Calculated properties

rhombohedral Zr2Al2Si2C5 [R-3m, #166], B substitutional on C (BC) (4-fold site), substitution level 1/15
functional: PBEsol
density of states within about 0.4 eV of the Fermi energy: 0.126 states/eV per atom

tetragonal CaFeIrP2 [I-4m2, #119], neutral vacant P site (VP), 25-atom supercell
functional: HSE06
density of states within about 0.4 eV of the Fermi energy: 0.276 states/eV per atom

monoclinic TaHf2S4Te2 [Cm, #8]
functional: HISS
density of states within about 0.4 eV of the Fermi energy: 0.415 states/eV per atom

tetragonal RuRhNi2Al4 [P4/mmm, #123]
functional: r2SCAN
density of states within about 0.4 eV of the Fermi energy: 0.422 states/eV per atom

BaMg2CuIn [Fmm2]
functional: r2SCAN
remark: doubtful: the cell's symmetry or starting geometry may have kept it from a lower structure
density of states within about 0.4 eV of the Fermi energy: 0.704 states/eV per atom

trigonal In3B3P5As [P3m1, #156]
functional: r2SCAN-L
density of states within about 0.4 eV of the Fermi energy: 0.098 states/eV per atom

Pt5Se9Te [P3m1], neutral Te interstitial, 45-atom cell
functional: HSE12s
density of states within about 0.4 eV of the Fermi energy: 0.176 states/eV per atom

cubic UO2 [Fm-3m, #225], neutral O interstitial (O(i)), 24-atom supercell
functional: r2SCAN
remark: doubtful: the cell isn't fully relaxed
density of states within about 0.4 eV of the Fermi energy: 0.848 states/eV per atom
degree of spin polarisation around E_F: 99.63 %
net spin magnetisation per cell: 14 μB
highest spin moment of any atom: 1.977 μB